Computed values

Li4VO4F (Cc) was studied in DFT (r2SCAN), where its me* along b equals 7.9 m_e and its effective mass of electrons along the crystallographic a axis equals 10 m_e.